First-principles data

According to r2SCAN meta-GGA, ScZn2Al2 (space group No. 139) has a (ρλ)_max (worst transport axis) of 38.1 ×10⁻¹⁶ Ω m².
According to r2SCAN meta-GGA, BaAu2As2 (space group No. 12) has a formation enthalpy of -0.60 eV/atom.
At the r2SCAN+rVV10 level, BaCuSnSb (space group Cmcm) shows a real permittivity ε′ at 633 nm of -3.0 and an imaginary part of the dielectric constant at a wavelength of 633 nm of 14.
According to r2SCAN shifted to the HSE06 gap, Cu2MgO3 (space group Pmmn) has a static index of refraction (electronic only) of 2.35, an electronic dielectric constant of 5.54, a n at 589 nm of 2.53, a long-wavelength birefringence of 0.783, a birefringence (λ = 589 nm) of 1.028 and an Abbe number V_d of 9.0.
At the r2SCAN+rVV10 level, C12H8MnN4S2 (space group No. 15) shows a V_zz(Mn) of 9.24 ×10²¹ V/m², a quadrupole asymmetry parameter for manganese of 0.17, an abs(C_Q) for Mn of 73.7 MHz, a maximum manganese nuclear quadrupole resonance (NQR) frequency of 22.0 MHz, a V_zz(S) of 20.5 ×10²¹ V/m² and a quadrupole asymmetry parameter for sulfur of 0.11.
At the r2SCAN meta-GGA level, YPtZn (space group No. 189) shows a formation enthalpy of -1.03 eV/atom.
At the r2SCAN+rVV10 level, C14H15FO3S (space group No. 2) shows a volume of 9.6 Å³ per atom.
At the r2SCAN meta-GGA level, CoPtZn2 (space group No. 225) shows a formation enthalpy of -0.32 eV/atom.
At the r2SCAN meta-GGA level, indium(III) phosphite (In2(HPO3)3) (space group No. 176) shows an incompressibility of 20 GPa.
According to r2SCAN+rVV10, Ba2OBr2 (space group No. 72) has a splitting of the top two valence bands of 0.03 eV.
At the r2SCAN meta-GGA level, Nb2W6Mo3 (space group No. 12) shows a V_zz(Nb) of 2.89 ×10²¹ V/m², a quadrupole asymmetry parameter for niobium of 0.38, an abs(C_Q) for Nb of 22.4 MHz and a maximum niobium nuclear quadrupole resonance (NQR) frequency of 3.69 MHz.
According to r2SCAN+rVV10, CsAgOsBr6 (space group No. 149) has an energy separation to the next valence band of the same spin of 0.28 eV.